DFT results

YHf5N6 [C2/m], (010) surface plane, 4.8 Å film by PBEsol → work function 3.71 eV
RhCoCuAl3 [C2], point defect Au_Rh, 1 in 4 by rMS-RPBEl (remark: doubtful: it includes the strain energy of another functional's geometry) → substitution energy 1.59 eV
VCr [Imma], (110) surface plane, 7.0 Å film by PBEsol → density of states within about 0.2 eV of the Fermi level 1.064 states/eV per atom
Sr5Ca [Pmmn], (010) surface plane, 6.2 Å film by TASK → work function 2.27 eV
SnGe4C [I-4m2], (100) surface plane, 5.7 Å film, hydrogen-capped by r²SCAN+SOC → electron affinity 3.93 eV
MgRh4In3 [I4/mmm], point defect Mg_In^{0} (site 1 of 2), 32-atom cell, from the pure elements by LDA (remark: doubtful: it includes the strain energy of another functional's geometry) → formation energy 0.10 eV
RaCrS2 [P4/nmm], (001) surface plane, 9.1 Å film by r2SCAN → magnetic moment 1.00 μB per atom
YNi4Sb2 [P42/mnm] by PBEsol → formation energy -0.45 eV per atom
Nb2AlC MAX phase, point defect Mo_Al, 1 in 8 by PBEsol (remark: doubtful) → substitution energy 1.99 eV
Co7Ni5 [Pmm2], point defect V_Co^{0} (site 2 of 5), 36-atom cell by BEEF-vdW → density of states within about 0.4 eV of the Fermi level 1.179 states/eV per atom, spin polarisation near the Fermi level -71.57 %, net spin moment of the cell 43.06 μB, largest spin moment on one atom 1.738 μB
K2AgSb [Cmcm], point defect Zn_Ag, 1 in 8 by r2SCAN → lattice constant a 10.50 Å, lattice constant b 8.374 Å, lattice constant c 6.246 Å, mean distance from the doped site to its 2 nearest neighbours 2.579 Å, change in volume per atom 0.100 %
Sc3ZrO [Pm-3m], point defect V_Zr^{0}, 40-atom cell by r2SCAN → density of states within about 0.4 eV of the Fermi level 1.175 states/eV per atom
BeZnHg3Te5 [P1] by HSE06 → energy of mixing from BeZn4Te5 and BeHg4Te5 in the I-4 structure 2.613 meV/atom
YPd2Sn [P63/mmc] by HSEsol → density of states within about 0.4 eV of the Fermi level 0.380 states/eV per atom
Y2Zn2In [P4/mbm], neutral In-on-Y antisite, 30-atom cell by r²SCAN+SOC → density of states within about 0.4 eV of the Fermi level 0.619 states/eV per atom
Ba2Mg6Si3 [P-62m] by PBEsol → reflectance at 589 nm 56.19 %, refractive index at 589 nm 3.719, extinction coefficient at 589 nm 3.419, refractive index at 193 nm 0.568, extinction coefficient at 193 nm 1.635
HfTi3C2N2 [R-3m] by r2SCAN → lattice constant a 3.090 Å, lattice constant c 30.20 Å
TiNb2Si2 [P4/mbm], (101) surface plane, 9.2 Å film by HSE06 → computed band gap 0.00 eV
Cu2B2S2TeSe [C2] by PBEsol → shear modulus (Hill average) 50.25 GPa, Young's modulus (Hill average) 129.7 GPa, highest zone-centre vibration of the computed cell 623.0 cm⁻¹, energy of mixing from CuBSSe and CuBSTe in the I212121 structure 8.376 meV/atom, Poisson's ratio (Hill average) 0.290, longitudinal speed of sound in a polycrystal 5.601 km/s
AuGaSe2 [Pna21], (010) surface, 8.5 Å film by HSE06 → computed band gap 2.91 eV
Rb2CdSnTe4 [I-42m], (100) surface plane, 4.4 Å film by PBEsol → electron affinity 3.69 eV
BaMg2Ge2, thin (100)-oriented layer, about 9 Å thick, with Zn for the outermost Mg by HSE12 → computed band gap 0.00 eV
HfRhSi [Pnma], (010) surface plane, 7.8 Å film by r2SCAN → surface energy 2.60 J/m²
Na2SrO2 [P-3m1], (11-20) surface, 7.5 Å film by PBEsol → computed band gap 1.90 eV
WMoGe2Si2 [Amm2], point defect Ge_Si^{0} (next to 3 Ge, 3 Mo, 2 Si and 2 W), 36-atom cell by r²SCAN+SOC → density of states within about 0.4 eV of the Fermi level 0.152 states/eV per atom
InGa2Al3Sb6 [Cm], point defect Ge_Ga (site 2 of 2), 1 in 6 by PBEsol (remark: doubtful) → substitution energy 0.78 eV
Sc2ZrO [Cmmm], (100) surface plane, 9.5 Å film by r²SCAN+D3(BJ)-ATM → work function 3.54 eV
La10In3Sb3 [P-62m], neutral Sb vacancy, 32-atom cell by PBEsol → density of states within about 0.4 eV of the Fermi level 1.236 states/eV per atom
Y2CoPtC [P4/mmm], point defect Ni_Co, 1 in 6 by HSE06 → density of states within about 0.4 eV of the Fermi level 0.357 states/eV per atom
SrNiSe2 [Cmcm] by optB88-vdW → computed band gap 0.00 eV
Y2CoZn [Fm-3m], (110) surface plane, 9.6 Å film by r2SCAN → density of states within about 0.2 eV of the Fermi level 0.930 states/eV per atom
Bi4Si3O12 [I-43d], Co substituting for Si, 1 in 6 by GW (G0W0@r²SCAN) → computed gap between filled and empty levels 2.849 eV